(101) face of α-cristobalite (SiO2) bearing 4.9 single silanols (≡Si–OH) per square nanometre, reaction O-NbF4* + H2O → O-NbF3(OH)* + HF (co-reactant's ligand exchange; following O-H* + NbF5 → O-NbF4* + HF; the grafted Nb is bonded to one O and one OH of the surface), 1.63 nm² cell
functional: transition-state theory on HSE06-D3(BJ)//r2SCAN+rVV10
remark: r2SCAN+rVV10 missed its lab check on barriers; the products lie above the transition state
log10 of the barrier-crossing rate in s⁻¹ per vacant site from the gas phase at 200 °C and 1 Torr: 1.8
log10 of the barrier-crossing rate in s⁻¹ per vacant site from the gas phase at 300 °C and 1 Torr: 1.8
log10 of the barrier-crossing rate in s⁻¹ per vacant site from the gas phase at 400 °C and 1 Torr: 1.7
log10(kf/s⁻¹) at 100 °C starting from the adsorbed pre-reaction complex: 1.2
log10(kf/s⁻¹) at 200 °C starting from the adsorbed pre-reaction complex: 3.5
log10(kf/s⁻¹) at 300 °C starting from the adsorbed pre-reaction complex: 5.0